HSE06 run on hexagonal MnAl6Ge2 (manganese aluminum germanide) (P-62m, hexagonal) finished: DOS within ~0.2 eV of EF = 0.201 states/eV per atom, Voigt–Reuss–Hill shear modulus = 58.93 GPa, E_Hill = 147.7 GPa, elastic constant C11 = 186.1 GPa, elastic constant C12 = 73.43 GPa, elastic constant C13 = 58.83 GPa
GGA-PBEsol run on monoclinic Sr3Mg2Sb4 (strontium magnesium antimonide) (C2/m, monoclinic) finished: DOS within ~0.2 eV of EF = 0.196 states/eV per atom
SOGGA run on orthorhombic HfMoWN3 (hafnium molybdenum tungsten nitride) (Imm2, orthorhombic), P = 5 GPa finished: DOS within ~0.2 eV of EF = 0.525 states/eV per atom
HSE06 run on trigonal Si1 Sn1 Te3 (P-31m, trigonal), (0001) in-plane biaxial strain of +1.5% finished: DOS within ~0.2 eV of EF = 0.344 states/eV per atom
LDA run on IrCoZn6 (Pmm2) finished: DOS within ~0.2 eV of EF = 0.451 states/eV per atom
HSE06 run on tetragonal Re-Ir-Ni-Ga compound Re2IrNi3Ga2 (P-4m2, tetragonal) finished: DOS within ~0.2 eV of EF = 0.562 states/eV per atom
r²SCAN run on tetragonal Ag2 Cu1 Se4 Si1 (I-42m, tetragonal) finished: DOS within ~0.2 eV of EF = 0.658 states/eV per atom
WC run on tetragonal Ti-Rh-Al compound TiRh4Al5 (P4/mmm, tetragonal), (001) in-plane biaxial strain of -0.75% finished: DOS within ~0.2 eV of EF = 0.337 states/eV per atom
r²SCAN-L run on orthorhombic Nb-Re-Mo compound Nb4ReMo (Cmmm, orthorhombic), P = 3 GPa finished: DOS within ~0.2 eV of EF = 0.584 states/eV per atom
HSE06 run on trigonal Au-Cu-In compound Au3CuIn2 (P3m1, trigonal) finished: DOS within ~0.2 eV of EF = 0.239 states/eV per atom
MS-PBEl run on tetragonal Fe-Ga-Tl compound Fe3GaTl2 (P4/mmm, tetragonal) (remark: doubtful) finished: DOS within ~0.2 eV of EF = 0.850 states/eV per atom, electron spin polarization in an energy window around EF = -64.15 %
rev-vdW-DF2 run on orthorhombic Mn-Sn-Pb compound Mn2SnPb3 (Fmm2, orthorhombic), +2.4% biaxial (001) strain at constant perpendicular cell length finished: DOS within ~0.2 eV of EF = 0.845 states/eV per atom, electron spin polarization in an energy window around EF = -25.38 %, largest local magnetic moment (spin contribution) = 3.075 μ_B
r²SCAN run on tetragonal Ti-Ru-Pd compound Ti4RuPd (P4/mmm, tetragonal) finished: DOS within ~0.2 eV of EF = 0.651 states/eV per atom
HISS run on tetragonal Fe-Co-Ni compound FeCo2Ni (I-4m2, tetragonal) (remark: doubtful: the run may have ended in a false, metastable or unconverged electronic or spin state) finished: DOS within ~0.2 eV of EF = 0.423 states/eV per atom, electron spin polarization in an energy window around EF = -56.65 %, largest local magnetic moment (spin contribution) = 3.264 μ_B
LDA run on Sc3CrN (Pm-3m) (remark: not the ground state) finished: DOS within ~0.2 eV of EF = 1.375 states/eV per atom, electron spin polarization in an energy window around EF = 0.79 %, largest local magnetic moment (spin contribution) = 3.622 μ_B
GGA-PBEsol run on tetragonal Pd-Zn compound PdZn8 (I4/mmm, tetragonal), at the lattice parameters of PdAu8 finished: DOS within ~0.2 eV of EF = 0.384 states/eV per atom
r²SCAN run on monoclinic Ag-In compound Ag3In5 (Cm, monoclinic) (remark: doubtful) finished: DOS within ~0.2 eV of EF = 0.279 states/eV per atom
LAK run on Ta3SnC4 (Pm) finished: DOS within ~0.2 eV of EF = 0.397 states/eV per atom
HISS run on BaHgZn2 (R3m), on the lattice of BaMgZn2 finished: DOS within ~0.2 eV of EF = 0.595 states/eV per atom, ⟨vF⟩ = 5.209 10⁵ m/s
SOGGA run on hexagonal Zr4NiGaN2 (zirconium nickel gallium nitride) (P-6m2, hexagonal), (0001) in-plane biaxial strain of -1.5% finished: DOS within ~0.2 eV of EF = 0.637 states/eV per atom, strain energy = 6.623 meV atom⁻¹, average in-plane stress (σxx + σyy)/2 (tensile > 0) = -4.672 GPa
r²SCAN run on MoPt (Pmma), +3% biaxial strain in the (001) plane finished: DOS within ~0.2 eV of EF = 0.764 states/eV per atom, ⟨vF⟩ = 3.533 10⁵ m/s, strain energy = 46.66 meV atom⁻¹, average in-plane stress (σxx + σyy)/2 (tensile > 0) = 15.13 GPa
GGA-PBEsol run on Sr2Pd4As3Pb (P-4m2) finished: DOS within ~0.2 eV of EF = 0.560 states/eV per atom
GGA-PBEsol run on FeRhNi4 (Amm2), +2% biaxial strain in the (001) plane finished: DOS within ~0.2 eV of EF = 1.019 states/eV per atom, electron spin polarization in an energy window around EF = -53.93 %, largest local magnetic moment (spin contribution) = 2.840 μ_B, average in-plane stress (σxx + σyy)/2 (tensile > 0) = 7.245 GPa
vdW-DF2 run on tetragonal Cu2AuGaSe4 (copper gold gallium selenide) (I-42m, tetragonal) (remark: doubtful: the average over energy may be far from the value at the Fermi level itself, and can even change the other way) finished: DOS within ~0.2 eV of EF = 0.623 states/eV per atom